DFT results

When HfInCuS4 [Imma] is calculated with HSE06 + SOC, the ni(900 K) is 3.4e+16 cm⁻³.
When PtBaTeO6 [P312] is calculated with DFT (r2SCAN), the largest linear electro-optic coefficient is 0.46 pm/V, the max. electro-optic FOM (n³r) is 4.07 pm/V and the maximum electro-optic figure of merit n³r/ε (ε along the field) is 0.40 pm/V.